Calculated properties

compound & symmetry & case & theory & remark & formation energy [eV/atom] \\
\hline
Na4SSe & P4/mmm & - & AM05 & - & -1.08 \\
Zn5MgS4Te2 & No. 156 & - & DFT (PBEsol) & - & -0.66 \\
SnTi3O8 & No. 148 & - & MACE-MPA-0 (machine-learned potential) & - & -2.65 \\
Ti2ZrTaGe4Si4 & C222 & - & PET-OMAD-S (machine-learned potential) & - & -0.55 \\
Ti4CoAlN2 & P-6m2 & - & DFT (PBEsol) & - & -1.17 \\
Be3Te2S & No. 9 & - & PET-MAD-S 1.6 (machine-learned potential) & - & -0.67 \\
AgZn2Sr & No. 123 & - & SevenNet-l3i5 (machine-learned potential) & - & -0.12 \\
SnGe4Se2Te3 & No. 8 & - & PET-OMat-S (machine-learned potential) & - & -0.18 \\
Ge2BiSbTe5 & No. 8 & - & revTPSS & doubtful: it includes the strain energy of another functional's geometry & -0.10 \\
Si3C2Ge & No. 119 & - & SevenNet-l3i5 (machine-learned potential) & doubtful: it relaxed to a cell whose proportions differ from the given one's by over 8% & 0.03 \\
GeHfO4 & No. 11 & - & MACE-MPA-0 (machine-learned potential) & - & -2.68 \\
Bi2Sb4Se3Te6 & No. 12 & two-dimensional structure, thickness 1 layer & PET-OMat-S+D3(BJ) (machine-learned potential) & - & -0.16 \\